DFT results

SrTa2O6 (space group P-31m), (11-20) surface, 10.6 Å film / HSE06 / electron affinity: 2.78 eV
monoclinic WMo2ReSe8 (space group Pm), 2D sheet, N = 3 layers / optB86b-vdW / calculated VBM–CBM gap: 0.00 eV
monoclinic HfZr3Ti2N4 (space group Cm) / PBEsol / formation energy from the elements: -1.66 eV/atom
monoclinic V2Si2O7 (space group C2/m), B_Si center, 1 in every 6 substituted / r²SCAN / length of lattice vector a: 6.046 Å / b-axis lattice constant: 8.221 Å / unit-cell parameter c: 4.637 Å / mean dopant-site bond length (CN = 4): 1.489 Å / atomic volume change ΔΩ/Ω0: -4.371 %
Mo2Cr (space group P-3m1), (0001) surface, 10.6 Å film / r²SCAN / specific surface energy: 3.03 J/m²
hexagonal ScZr2Zn6(10-10) surface (space group P6/mmm), 19.2 Å thick film / r²SCAN / mean nearest-neighbor separation: 2.628 Å / separation of the film's two opposite outermost atomic planes: 17.37 Å / closest atom–atom distance: 2.457 Å
tetragonal Ni2MnGa(100) surface (space group I4/mmm), 3.7 Å thick film / PBEsol / vacuum work function: 4.37 eV
monoclinic SrH4O2Cl2 (space group C2/c) / HSE06+D3(BJ) / calculated max. energy gap near EF: 6.698 eV / calculated HOMO-LUMO energy gap ΔEHL: 6.698 eV
monoclinic BaScAuSe3 (space group P21/m) / PBEsol (remark: without LO-TO splitting) / ω_max(Γ): 251 cm^-1
hexagonal GeSb4Te7 (space group P-3m1), Re substituting for Sb (site 1 of 2), 1 in 12 / r2SCAN+rVV10 (remark: doubtful) / net spin magnetic moment per cell: 0.444 μ_B / largest atomic spin magnetic moment: 0.224 μ_B
tetragonal ScRh2CoC (space group P4/mmm) / PBEsol / length of lattice vector a: 4.059 Å / unit-cell parameter c: 3.755 Å
tetragonal TlGaSe2 (thallium gallium diselenide) (space group I4/mcm), (100) surface plane, 8.0 Å thick film / MS1 / ionization potential: 6.01 eV